At the r²SCAN+rVV10 level, layered hexagonal (held flat) GaN with Ca on 8.33% of the cation sites and Hf on 8.33% of the cation sites (clamped to the wurtzite phase's (0001) plane at -2% biaxial strain, one quasi-random Ga40Ca4Hf4N48 cell) shows an effective coordination number of nitrogen of 3.0 and a d_mean(N), bond length of 1.861 Å.
According to r²SCAN+rVV10, AlN, layered hexagonal, buckling suppressed by constraint, cation-site dopants Ca (4.17%) and Ge (4.17%) (fully relaxed, single Al₄₄Ca₂Ge₂N₄₈ SQS) has an effective coordination number of nitrogen of 4.6 and a d_mean(N), bond length of 1.954 Å.